formula & space group & system & method & remark & result \\
\hline
SiTe3 & Pnma & (010) surface & DFT (r2SCAN) & on (010), next to Te & DFT-r2SCAN reaction barrier for H$_{2}$ dissociation starting from the free molecule and clean surface 0.81 eV; r2SCAN final-state (FS) energy of H$_{2}$ split into neighbouring adsorbates -0.13 eV; E$_{TS}$ for H$_{2}$ dissociation in r2SCAN 0.81 eV \\
AlGaMo & I4$_{1}$/amd & (001) slab & DFT (r2SCAN) & on (001), with the saddle 0.59 eV below the gas & DFT-r2SCAN reaction barrier for H$_{2}$ dissociation starting from the free molecule and clean surface 0 eV \\
Pd6Ge2Te & P-62m & (10-11) surface & DFT (r2SCAN) & on the second side of (10−11), next to Pd & DFT-r2SCAN reaction barrier for H$_{2}$ dissociation starting from the free molecule and clean surface 0.07 eV; r2SCAN E$_{act}$ for H$_{2}$_ads dissociation 0.36 eV; E$_{TS}$ for H$_{2}$ dissociation in r2SCAN 0.07 eV; r2SCAN final-state (FS) energy of H$_{2}$ split into neighbouring adsorbates 0.03 eV \\
PbTa2S4 & Pmc21 & (100) surface & DFT (r2SCAN) & on (100), nearest to Pb and S & DFT-r2SCAN reaction barrier for H$_{2}$ dissociation starting from the free molecule and clean surface 1.13 eV; E$_{TS}$ for H$_{2}$ dissociation in r2SCAN 1.13 eV \\
Nb$_{6}$Ba$_{7}$O$_{21}$ & R-3m & (0001) slab & DFT (r2SCAN) & on (0001), next to Ba, Nb and O & DFT-r2SCAN reaction barrier for H$_{2}$ dissociation starting from the free molecule and clean surface 1.97 eV; r2SCAN E$_{act}$ for H$_{2}$_ads dissociation 2.07 eV; E$_{TS}$ for H$_{2}$ dissociation in r2SCAN 1.97 eV \\
Bi$_{6}$NiY$_{5}$La$_{2}$SrS$_{2}$ & P6$_{3}$mc & (0001) slab & DFT (r2SCAN) & on the first side of (0001), nearest to Sr & DFT-r2SCAN reaction barrier for H$_{2}$ dissociation starting from the free molecule and clean surface 0.08 eV \\
Be$_{10}$Au$_{5}$Rh$_{7}$ & R-3m & (0001) slab & DFT (r2SCAN) & on the Be side of (0001), next to Au and Be & DFT-r2SCAN reaction barrier for H$_{2}$ dissociation starting from the free molecule and clean surface 0.61 eV; r2SCAN final-state (FS) energy of H$_{2}$ split into neighbouring adsorbates 0.11 eV; E$_{TS}$ for H$_{2}$ dissociation in r2SCAN 0.61 eV \\
stannic selenide (SnSe$_{2}$) & Fd-3m & (100) slab & DFT (r2SCAN) & on (100), next to Se & DFT-r2SCAN reaction barrier for H$_{2}$ dissociation starting from the free molecule and clean surface 1.02 eV; E$_{TS}$ for H$_{2}$ dissociation in r2SCAN 1.02 eV; r2SCAN final-state (FS) energy of H$_{2}$ split into neighbouring adsorbates 0.50 eV \\
NbHf$_{6}$N$_{8}$ & Fm-3m & (100) slab & DFT (r2SCAN) & on the Hf2NbN4 side of (100), next to Hf and N & DFT-r2SCAN reaction barrier for H$_{2}$ dissociation starting from the free molecule and clean surface 0.3 eV; r2SCAN E$_{act}$ for H$_{2}$_ads dissociation 0.47 eV; E$_{TS}$ for H$_{2}$ dissociation in r2SCAN 0.30 eV; r2SCAN final-state (FS) energy of H$_{2}$ split into neighbouring adsorbates -0.31 eV \\
Bi$_{3}$Pt$_{2}$La$_{5}$Sb$_{2}$ & P-3m1 & (01-14) slab & the study of a molecule's splitting in DFT (r2SCAN, on a path from the gas that only a learned potential relaxed) & on (01−14) & DFT-r2SCAN reaction barrier for H$_{2}$ dissociation starting from the free molecule and clean surface 0 eV \\
BaSrGe3 & Cmcm & (010) surface & DFT (r2SCAN) & on (010), next to Ge and Sr & DFT-r2SCAN reaction barrier for H$_{2}$ dissociation starting from the free molecule and clean surface 0.38 eV; E$_{TS}$ for H$_{2}$ dissociation in r2SCAN 0.38 eV \\
HfGeSe & P4/nmm & (001) slab & DFT (r2SCAN) & on (001), next to Hf and Se & DFT-r2SCAN reaction barrier for H$_{2}$ dissociation starting from the free molecule and clean surface 1.82 eV; E$_{TS}$ for H$_{2}$ dissociation in r2SCAN 1.82 eV; r2SCAN final-state (FS) energy of H$_{2}$ split into neighbouring adsorbates 1.53 eV \\
holmium digallide (HoGa$_{2}$) & Imma & (112) slab & DFT (r2SCAN) & on (112), next to Ho & DFT-r2SCAN reaction barrier for H$_{2}$ dissociation starting from the free molecule and clean surface 0.04 eV; r2SCAN E$_{act}$ for H$_{2}$_ads dissociation 0.25 eV; E$_{TS}$ for H$_{2}$ dissociation in r2SCAN -0.02 eV \\
Mg$_{3}$Si$_{2}$ & P4/mbm & (201) slab & DFT (r2SCAN) & on (201), nearest to Mg and Si & DFT-r2SCAN reaction barrier for H$_{2}$ dissociation starting from the free molecule and clean surface 0.62 eV; E$_{TS}$ for H$_{2}$ dissociation in r2SCAN 0.62 eV \\
ScGeS & P4/nmm & (001) slab & DFT (r2SCAN) & on (001), next to S and Sc & DFT-r2SCAN reaction barrier for H$_{2}$ dissociation starting from the free molecule and clean surface 1.65 eV; E$_{TS}$ for H$_{2}$ dissociation in r2SCAN 1.65 eV; r2SCAN final-state (FS) energy of H$_{2}$ split into neighbouring adsorbates 1.53 eV \\
Mo$_{2}$Y$_{5}$O$_{12}$ & C2/m & (11-2) slab & DFT (r2SCAN) & on (11−2), nearest to O and Y & DFT-r2SCAN reaction barrier for H$_{2}$ dissociation starting from the free molecule and clean surface 0.43 eV; r2SCAN E$_{act}$ for H$_{2}$_ads dissociation 0.57 eV; E$_{TS}$ for H$_{2}$ dissociation in r2SCAN 0.43 eV; r2SCAN final-state (FS) energy of H$_{2}$ split into neighbouring adsorbates 0.31 eV \\
TaSr$_{2}$N$_{3}$ & Cmcm & (110) slab & DFT (r2SCAN) & on (110), with the saddle 0.08 eV below the gas & DFT-r2SCAN reaction barrier for H$_{2}$ dissociation starting from the free molecule and clean surface 0 eV \\
CuNi$_{3}$Ge$_{4}$ & Pm & (011) slab & DFT (r2SCAN) & on the first side of (011), next to Ni & DFT-r2SCAN reaction barrier for H$_{2}$ dissociation starting from the free molecule and clean surface 0.24 eV; E$_{TS}$ for H$_{2}$ dissociation in r2SCAN 0.24 eV \\
Ti$_{3}$RhSe$_{6}$ & R-3 & (0001) slab & DFT (r2SCAN) & on (0001), with the saddle 0.08 eV below the gas & DFT-r2SCAN reaction barrier for H$_{2}$ dissociation starting from the free molecule and clean surface 0 eV \\
HfGeSi & Cmcm & (021) slab & DFT (r2SCAN) & on (021), next to Hf and Si & DFT-r2SCAN reaction barrier for H$_{2}$ dissociation starting from the free molecule and clean surface 0.36 eV; E$_{TS}$ for H$_{2}$ dissociation in r2SCAN 0.36 eV \\
NiZr$_{2}$Si$_{4}$SbTe & P4mm & (001) slab & DFT (r2SCAN) & on the second side of (001), next to Te and Zr & DFT-r2SCAN reaction barrier for H$_{2}$ dissociation starting from the free molecule and clean surface 2 eV; E$_{TS}$ for H$_{2}$ dissociation in r2SCAN 2.00 eV \\
RhPdIn2 & Fm-3m & (110) surface & DFT (r2SCAN) & on (110), nearest to Rh & DFT-r2SCAN reaction barrier for H$_{2}$ dissociation starting from the free molecule and clean surface 0.15 eV \\
Pd$_{5}$MgSi & P4/mmm & (001) slab & DFT (r2SCAN) & on the MgPd side of (001), with the saddle 0.24 eV below the gas & DFT-r2SCAN reaction barrier for H$_{2}$ dissociation starting from the free molecule and clean surface 0 eV \\
NiYGe$_{2}$ & Cmcm & (131) slab & DFT (r2SCAN) & on (131), with the saddle 0.14 eV below the gas & DFT-r2SCAN reaction barrier for H$_{2}$ dissociation starting from the free molecule and clean surface 0 eV \\
SnNi$_{6}$W & P-3m1 & (0001) slab & DFT (r2SCAN) & on (0001), nearest to Ni & DFT-r2SCAN reaction barrier for H$_{2}$ dissociation starting from the free molecule and clean surface 0.12 eV \\
Ir5Pd2 & R-3m & (0001) surface & DFT (r2SCAN) & on (0001), with the saddle 0.18 eV below the gas & DFT-r2SCAN reaction barrier for H$_{2}$ dissociation starting from the free molecule and clean surface 0 eV \\
TiMg$_{2}$O$_{2}$N & I4/mmm & (001) slab & DFT (r2SCAN) & on (001), next to Mg & DFT-r2SCAN reaction barrier for H$_{2}$ dissociation starting from the free molecule and clean surface 1.47 eV; E$_{TS}$ for H$_{2}$ dissociation in r2SCAN 1.47 eV; r2SCAN final-state (FS) energy of H$_{2}$ split into neighbouring adsorbates 1.00 eV \\
Rh2SnAs & P21/m & (011) surface & DFT (r2SCAN) & on (011), nearest to Rh & DFT-r2SCAN reaction barrier for H$_{2}$ dissociation starting from the free molecule and clean surface 0.04 eV \\
CrAg$_{3}$F$_{6}$ & P2$_{1}$/c & (011) slab & DFT (r2SCAN) & on (011), next to Ag and F & DFT-r2SCAN reaction barrier for H$_{2}$ dissociation starting from the free molecule and clean surface 0.05 eV; r2SCAN E$_{act}$ for H$_{2}$_ads dissociation 0.47 eV; E$_{TS}$ for H$_{2}$ dissociation in r2SCAN 0.05 eV; r2SCAN final-state (FS) energy of H$_{2}$ split into neighbouring adsorbates -0.06 eV \\
ZrGe$_{2}$Si & Cmcm & (010) slab & DFT (r2SCAN) & on (010), next to Ge & DFT-r2SCAN reaction barrier for H$_{2}$ dissociation starting from the free molecule and clean surface 0.45 eV; E$_{TS}$ for H$_{2}$ dissociation in r2SCAN 0.45 eV; r2SCAN final-state (FS) energy of H$_{2}$ split into neighbouring adsorbates -0.42 eV \\
YCa$_{4}$O$_{5}$ & I4/mmm & (001) slab & DFT (r2SCAN) & on the second side of (001), next to Ca & DFT-r2SCAN reaction barrier for H$_{2}$ dissociation starting from the free molecule and clean surface 0.44 eV; E$_{TS}$ for H$_{2}$ dissociation in r2SCAN 0.44 eV; r2SCAN final-state (FS) energy of H$_{2}$ split into neighbouring adsorbates -1.28 eV \\
AgRhMg$_{2}$Sb$_{2}$ & P-4m2 & (001) slab & DFT (r2SCAN) & on (001), next to Ag, Mg and Sb & DFT-r2SCAN reaction barrier for H$_{2}$ dissociation starting from the free molecule and clean surface 0.83 eV; r2SCAN final-state (FS) energy of H$_{2}$ split into neighbouring adsorbates 0.40 eV; E$_{TS}$ for H$_{2}$ dissociation in r2SCAN 0.83 eV \\